r2SCAN+rVV10 predicts that germanium-doped ZrO2 in the polar Pca2_1 phase, Ge on 6.25% of cation sites ((111) film at +2% biaxial strain, one quasi-random Zr30Ge2O64 cell) (remark: the polar phase is strongly distorted) has an average AIM (Bader) charge of Ge of 2.52 e, an average AIM (Bader) charge of Zr of 2.69 e and an average AIM (Bader) charge of O of -1.34 e.
r2SCAN+rVV10 gives Hf0.5Zr0.5O2 in the tetragonal P42/nmc phase with 6.25% germanium substitution on the cation sublattice (clamped to the polar phase's (111) plane at 0% biaxial strain, in its own lowest orientation, one quasi-random Hf15Zr15Ge2O64 cell) an average AIM (Bader) charge of Ge of 2.49 e, an average AIM (Bader) charge of Hf of 2.74 e, an average AIM (Bader) charge of Zr of 2.70 e and an average AIM (Bader) charge of O of -1.35 e.
r2SCAN+rVV10 gives tetragonal (P42/nmc) ZrO2 doped with Ge on 6.25% of the cation sites, plus uncompensated vacancies on 1.56% of the O sites (stress-free, one quasi-random Zr30Ge2O63 cell) an average AIM (Bader) charge of Ge of 1.92 e, an average AIM (Bader) charge of Zr of 2.69 e and an average AIM (Bader) charge of O of -1.34 e.